Calculated properties

1. V_O+2H near the interface of a-SiO2 on a-InGaZnO4 (model 2), 0.4 Å into the amorphous SiO2 from interface 1: HISS (remark: one site in one model; includes a wider rearrangement of the stack; the same calculation in HSE06 missed its lab check) +2/0 trap level above the valence band edge of amorphous InGaZnO4 3.43 eV
2. W-on-Ga substitutional defect near the amorphous Al2O3/amorphous InGaZnO4 heterointerface, 0.5 Å into the amorphous InGaZnO4 from interface 1: DFT-r2SCAN (remark: one site in one model; one charge is only metastable; includes a wider rearrangement of the stack; the same calculation in HSE06 missed its lab check) +3/+2 trap level above the valence band edge of amorphous InGaZnO4 2.96 eV